| crystal | space group | theory | CIE L* | a* value | yellowness (b*) | C* value in CIELAB color space |
|---|---|---|---|---|---|---|
| CaZn<sub>3</sub>In | Cmme | r2SCAN | 82 | -3 | 8 | 8 |
| Ti10ZnSb5 | I422 | r2SCAN | 72 | 4 | 4 | 5 |
| HfNi4Rh | F-43m | r2SCAN | 82 | -2 | 3 | 3 |
| Sc<sub>3</sub>AgAl<sub>2</sub> | P4/mmm | r2SCAN | 81 | -2 | 7 | 7 |
| Ba2In2Sn7 | C2/m | r2SCAN | 81 | 1 | -1 | 1 |
| SrPtP2 | Cmcm | r2SCAN | 67 | 0.00 | 0.00 | 0.00 |
| TiIrP | P2<sub>1</sub>/m | r2SCAN | 78 | 0.00 | 3 | 3 |
| Ba<sub>2</sub>CaAu<sub>3</sub>Bi<sub>4</sub> | P-4m2 | r2SCAN+rVV10 | 72 | 0.00 | -3 | 3 |
| Sr<sub>3</sub>Zn<sub>2</sub>Ga<sub>2</sub> | C2/m | r2SCAN | 77 | -1 | 8 | 8 |
| SrCu3P2 | C2/m | r2SCAN | 72 | -3 | -1 | 3 |
| CaYNiO<sub>4</sub> | I4mm | r2SCAN+U | 38 | 13 | -9 | 16 |
| SrGa2Sn2 | I4/mmm | r2SCAN | 83 | 1 | -2 | 2 |
| BaZrSe<sub>3</sub> | C222<sub>1</sub> | r2SCAN+rVV10 | 63 | -4 | -2 | 5 |
| ScHf<sub>2</sub>Zr | R3m | r2SCAN | 79 | -1 | 4 | 4 |
| Mg<sub>2</sub>Pt<sub>3</sub>Ge<sub>2</sub> | R3m | r2SCAN | 78 | 2 | 12 | 12 |
| Ca<sub>6</sub>Ir<sub>5</sub>Al<sub>7</sub> | P6<sub>3</sub>/mcm | r2SCAN | 74 | 3 | -1 | 3 |
| AgIr<sub>5</sub>S<sub>8</sub> | F-43m | r2SCAN | 67 | 1 | -2 | 3 |
| Ba<sub>2</sub>BiTeO<sub>6</sub> | Fm-3m | r2SCAN | 53 | -8 | 3 | 9 |
| Y<sub>4</sub>AuC<sub>2</sub>Sb | P-6m2 | r2SCAN | 75 | -1 | -6 | 6 |
| IrIn<sub>2</sub>Sn | Cmcm | r2SCAN | 80 | -1 | 2 | 2 |
| CaAgGa | Imm2 | r2SCAN | 83 | -1 | 1 | 1 |
| Fe<sub>2</sub>WAl | Fm-3m | r2SCAN | 78 | 1 | -1 | 2 |
| L12 TiPt<sub>3</sub> | Pm-3m | r2SCAN | 83 | 2 | -5 | 5 |
| W2NiIr | Pmm2 | r2SCAN | 78 | 0.00 | 1 | 1 |